First-principles data

rhombohedral Hf2 Rh1 V3 [R-3m] by HISS → density of states within about 0.4 eV of the Fermi level 0.399 states/eV per atom